Computed values

At the rev-vdW-DF2 on r2SCAN+rVV10 geometries level, one Pb atom on free-standing monolayer 1H-MoS2 with two S vacancies, one in each face and as close as they can be (remark: not checked against measurements) shows an E_b for penetration through the sheet, from the landing site of 4.58 eV. According to HSE06 ΔSCF on r2SCAN geometries, an O atom (neighbours Zn at 1.91 Å (which has 3 O), Ga at 1.93 Å (4 O), Zn at 2.12 Å (4 O), In at 2.26 Å (5 O); 2.48 Å from the defect) at an O vacancy (charge +2; the missing O was bonded to 2 In and 1 Zn; nearest metals In at 2.2 Å, In at 2.4 Å, Zn at 2.6 Å, Zn at 3.7 Å and Zn at 3.7 Å) in InGaZnO4 in a low-density amorphous state at 5.53 g/cm³ (remark: not checked against measurements; a learned potential made the glass; without the cell's charged background, about 0.2 eV higher per unit of positive charge) has an oxygen 1s core-level binding energy minus its mean value in the film without defects of 0.70 eV. At the r2SCAN on r2SCAN+rVV10 geometries level, an N atom (in H4NSi3; bonded to 3 Si) of reacted trisilylamine (split into H4NSi3 (on Al and Ru) and 5 × H (on Ru)) on bare RuAl(110) (coverage 1.00 per nm²) (remark: other products may be lower) shows a ground-state Bader charge of N of -2.35 e, a net Bader charge of the core-ionized nitrogen atom, core-hole charge included of -1.81 e and an extra electrons in the adsorbate's Bader volumes with the core hole relative to the ground state (overestimate of charge transfer) of 1.01. According to r²SCAN, an O atom (neighbours Ga at 1.85 Å (which has 4 O), Ga at 1.86 Å (4 O), In at 2.30 Å (6 O); 2.38 Å from the defect) at an O vacancy (charge 0; the missing O was bonded to 1 In and 3 Ga; nearest metals Ga at 1.4 Å, Ga at 1.5 Å, Ga at 2.4 Å, In at 2.4 Å and Ga at 3.2 Å) in amorphous 1:3:2 indium-gallium-zinc oxide (remark: not checked against measurements; a learned potential made the glass; with the core hole its sign may differ) has an initial-state ΔBE(O 1s) vs. the O mean in the defect-free film of 0.68 eV and an initial-state contribution to the O 1s binding energy shift, referenced to the same atom with no defect present of 0.45 eV. According to HSE06 on r2SCAN+rVV10 geometries, a freestanding (101)-oriented ZrO2 thin film 8 cation layers thick, cut from the ferroelectric orthorhombic Pca2_1 phase (polar axis ∥ c, biaxial strain ε = -3%, 1 × (OH⁻ on the +P face, H⁺ on the −P face) added per 35 Å² surface cell) (remark: not checked against measurements; sensitive to the arrangement of H) has a vacuum level on the side the polarization points toward minus that on the opposite side of -0.02 eV. At the B2GP-PLYP-D3(BJ)//ωB97X-D3(BJ) level, the gas-phase dissociation Mo(OMe)4 → Mo(OMe)3 + OCH3 (remark: not checked against measurements; a ground state's spin is unsure) shows a D_0 of 3.32 eV. At the ωB97M-V/SMD//B3LYP-D4 with no outer waters level, [Ru(CH3N5)(OH)2(H2O)3]⁺ dissolved in water (octahedral, doublet, ligand bound by 1 ring N, protonated at ring N; ligand, in any protonation state: 5-aminotetrazolate) shows a highest occupied molecular orbital (HOMO) energy of -8.803 eV, an E(LUMO) (may correspond to a diffuse state) of -0.056 eV, a continuum solvation free energy ΔG_solv of -336.3 kJ/mol and a dipole moment (origin at the center of mass) of 6.14 D. At the RPBE level, cubic Al in Fm-3m (pure shear stress on the (111) plane in the [11-2] direction) shows a shear force per unit deformed area at 1.4% shear strain of 0.37 GPa, a shear force per unit deformed area at 3.5% shear strain of 0.90 GPa, a shear force per unit deformed area at 7% shear strain of 1.75 GPa, a shear force per unit deformed area at 10.5% shear strain of 2.34 GPa and a shear force per unit deformed area at 14% shear strain of 2.75 GPa. According to ωB97M-V//ωB97X-D3(BJ), the gas-phase dissociation ZnMe(OMe)⁻ → ZnMe⁻ + OCH3 (remark: not checked against measurements; the ion is at best metastable) has an energy change on dissociation at 0 K of 2.69 eV. At the r2SCAN+rVV10 level, the polar Pca2₁ phase of HfO2 with 3.12 cat.% Sr and compensating vacancies on 1.56% of O sites ((111) thin film, -3% epitaxial strain, one Hf31SrO63 SQS supercell, lowest unconstrained path found for ferroelectric switching of 32 f.u.) shows a transition-state cell volume normalised by the number of cation sites of 32.27 Å3 and a computed bandgap (at the transition state) of 4.18 eV. At the CCSD(T) with measured sublimation enthalpies level, the reaction MoO2I2(g) + 3 BH3(g) → Mo(s) + BHI2(g) + 2 BH2OH(g) + H2(g) shows a ΔH_rxn(298 K) of -4.44 eV. At the r2SCAN ΔSCF level, a N interstitial paired with substitutional Ge in Si (charge -1, atom: N with 2 Si at 1.64 Å, part of the defect) (remark: such values missed their lab check; one k-point can split like atoms by about 0.3 eV) shows a N 1s core-level shift with respect to N_Si in the -1 charge state of -2.41 eV, an initial-state N 1s binding-energy shift with respect to the N_Si defect with charge -1 of -2.38 eV and a final-state component of the N 1s CLS (vs. N_Si with q = -1) of -0.03 eV. At the r2SCAN on r2SCAN+rVV10 geometries level, a C atom (in C4H10AlO; bonded to H, O and 2 C) of reacted AlMe2(OiPr) (split into C4H10AlO (on Al and O) and CH3 (on Al)) on bare α-Al2O3 (0001) substrate (areal coverage of 0.73 per square nanometer) (remark: other products may be lower) shows a ground-state Bader charge of C of 0.57 e, a net Bader charge of the core-ionized carbon atom, core-hole charge included of -0.57 e and an extra electrons in the adsorbate's Bader volumes with the core hole relative to the ground state (overestimate of charge transfer) of 0.12. At the GGA-PBEsol level, hexagonal Zr5Sb3P in P6_3/mcm (after r2SCAN structural relaxation) shows a ρ₀λ product along a (constant mean free path approximation) of 24.7 ×10⁻¹⁶ Ω m², a product of bulk resistivity and electron mean free path for current along c, with constant mean free path of 13.1 ×10⁻¹⁶ Ω m² and a ρ×λ figure of merit (constant mean free path, from the isotropic average of the conductivity tensor) of 19.1 ×10⁻¹⁶ Ω m². At the r2SCAN + SOC + Boltzmann transport with a constant relaxation time level, hexagonal La10Si8O3 in P6/mmm (after r2SCAN structural relaxation) (remark: the same calculation in r2SCAN missed its lab check on Hall coefficients for a constant mean free path) shows an ordinary R_H at 295 K (H ∥ a, low-field limit, negative if electron-like) of 0.204 ×10⁻¹⁰ m³/C, a low-field ordinary Hall coefficient R_H at 295 K for B ∥ c of -6.47 ×10⁻¹⁰ m³/C and an orientation-averaged normal Hall coefficient at 295 K (low field, negative for n-type conduction) of -2.02 ×10⁻¹⁰ m³/C. According to optB88-vdW//rev-vdW-DF2, the elementary step MoO2* → MoO* + O* on Si-terminated MoSi2(112) (tetragonal phase) at an initial O* coverage of 12.1 nm⁻² (1.24 nm² of surface per periodic cell) (remark: this method puts whole depositions too far uphill; the surface itself rearranges; the layer rearranges into a higher form than its reference, and a lower one may exist; an adsorbed atom has sunk below the surface; the layer has a lower arrangement that the search missed; may include a further rebuilding of the surface; the products may have a lower form, or attract) has a ΔE of reaction with adsorbates at infinite separation of 0.45 eV.